When a Lu dopant on a Hf site in orthorhombic HfO2 in Pca21 (charge 0, spin 1/2, about C1 symmetry, nucleus: Hf with 7 O at 2.03 to 2.24 Å, 2.24 Å from the atom with the most spin) is calculated with DD-PBE0 on HSE06 geometries (remark: a lower, rearranged state exists; the defect's images may have set the spin's place; the electron may be partly the host's own), the spin density integrated over the atom's Voronoi cell is -0.004 electrons.